Calculated properties

[DFT-LDA] Ti3B4 in Immm, #71, (010) surface, 8.1 Å slab: electron work function = 4.48 eV
[GGA-PBEsol] TaAl in I41/amd, #141, (100) surface, 9.8 Å slab: electron work function = 4.56 eV
[r²SCAN] Y2CoAg in P4/mmm, #123, (110) surface, 7.1 Å slab (remark: doubtful): electron work function = 3.33 eV
[PBEsol+SOC] TaV2N in C2/m, #12, (001) surface, 5.6 Å slab: electron work function = 3.61 eV